Computed values

monoclinic Ba2As2Te5 (#4); r²SCAN+rVV10 shifted to the HSE06 gap; n(0): 3.60; ion-clamped dielectric constant: 13.0; optical constant n at 589 nm: 3.46; long-wavelength birefringence: 0.532; double refraction for 589 nm light: 0.219; direct optical absorption onset E_onset at 1 μm⁻¹: 0.77 eV